1. Pb2Sn4S3Se3 in P2/m, -0.8% biaxial strain in the (001) plane: GGA-PBE volume per atom 27.3 Å³ per atom
2. SrPbAsI in Pmm2: GGA-PBE volume per atom 48.5 Å³ per atom
3. lithium strontium tantalum selenide (Li2SrTa2Se7) in I4/mmm: GGA-PBEsol cell parameter a 5.115 Å, lattice parameter c 20.57 Å, density ρ 6.270 g/cm^3, mean NN distance 2.597 Å
4. yttrium orthoniobate in P21: GGA-PBEsol electron effective mass 1.46 m0